uncovered (110) surface of TiO2 with the rutile structure, ordered monolayer of the sulfonic acid C8H18O3S (R-SO3H → RSO3* + H*, R = octyl, H* on a surface anion), Γ = 2.61 molecules nm⁻², 1/cell by optB88-vdW on rev-vdW-DF2 geometries (remark: this kind of calculation missed its lab check; sensitive to the slab's thickness; such changes were mostly too negative) => vacuum level shift ΔE_vac on coating, excluding band bending -1.09 eV
clean Al(111), ordered monolayer of the carboxylic acid C19H38O2 (R-COOH → RCOO* + ½ H2, R = octadecyl), Γ = 3.63 molecules nm⁻², 1/cell by BEEF-vdW on rev-vdW-DF2 geometries (remark: this kind of calculation missed its lab check; such changes were mostly too negative; a thicker slab binds a little more weakly) => work function change upon coating -1.60 eV